- T′-La2CuO4 (space group I4/mmm), Rh substituting for Cu, 1 in 5: vdW-DF2 mean density of states in a window of roughly ±0.4 eV centred on E_F 0.252 states/eV per atom, electron spin polarization in an energy window around E_F -32.23 %, total spin magnetic moment of the cell 1.962 Bohr magnetons, largest atomic spin magnetic moment 1.014 Bohr magnetons
- CsMnBiCl6 (space group P312, No. 149), neutral point defect v_{Cl}, 27-atom cell: DD-r2SCANH largest atomic spin magnetic moment 4.656 Bohr magnetons
- Sr4AsPClBr (space group P2/m): GLLB-SC (remark: doubtful) hole conductivity effective mass (directional harmonic mean) 1.004 m₀
- NaCrSe2 (space group R3m): LDA hole conductivity effective mass (directional harmonic mean) 3.951 m₀, largest atomic spin magnetic moment 3.362 Bohr magnetons; vs experimental value: NaCrSe2 (R-3m): ordered moment 2.36 μB (for Cr, powder neutron diffraction)